Calculated properties

Compound; Symmetry; Theory; Bulk modulus [GPa]
Al2BiS4; #126; r2SCAN; 25
TlEu6Ag3Te14; P63/mcm; r²SCAN+rVV10; 43
Lu3GdO6; #73; r2SCAN; 157
TiMnBi2O6; #146; r²SCAN+U; 94